DFT results

- monoclinic BaSr2Ca15 in C2/m, monoclinic: r²SCAN+SOC (remark: doubtful: it includes the strain energy of another functional's geometry) ΔE_mix vs. C2/m SrCa5 and C2/m BaCa5 0.196 meV/atom